Computed values

crystal & space group & case & theory & strain energy per atom [meV/atom] & mean in-plane stress σ$_∥$ (positive = tensile) [GPa] \\
\hline
PtRh$_2$Ni$_3$Al$_6$ & Pmm2 & (100) in-plane biaxial strain of +3% & PET-MAD-S 1.6 (machine-learned potential) & 12.93 & 5.826 \\
Pt$_2$PdNiSi$_4$ & Pm & (001) in-plane biaxial strain of -0.75% & MACE-MPA-0 (machine-learned potential) & 1.151 & -1.744 \\